Computed values

Formula & Space group & Method & Remark & Mixing energy relative to NbW$_8$ and NbTa$_8$ in the I4/mmm structure [meV per atom] \\
\hline
W$_7$TaNb & Fmm2, orthorhombic & WC & doubtful: it includes the strain energy of another functional's geometry & -35.29 \\